{"compound": "strontium-doped HfO2 in the polar Pca2_1 phase, Sr on 3.12% of cation sites with compensating V_O on 1.56% of O sites", "system": "(001) film at -2% biaxial strain, one quasi-random Hf31SrO63 cell", "method": "r²SCAN+rVV10", "mean Bader net atomic charge on strontium [e]": 1.58, "mean Bader net atomic charge on hafnium [e]": 2.72, "mean Bader net atomic charge on oxygen [e]": -1.36}
{"compound": "strontium-doped ZrO2 in the polar Pca2_1 phase, Sr on 3.12% of cation sites with compensating V_O on 1.56% of O sites", "system": "(001) film at +1% biaxial strain, one quasi-random Zr31SrO63 cell", "method": "r²SCAN+rVV10", "mean Bader net atomic charge on strontium [e]": 1.59, "mean Bader net atomic charge on zirconium [e]": 2.69, "mean Bader net atomic charge on oxygen [e]": -1.35}